Computed values

Q: What does DFT (r2SCAN) give for ScSi2TaO8 in I-4m2, #119 (+1% [001] uniaxial strain)?
A: The calculated band gap is 4.0 eV.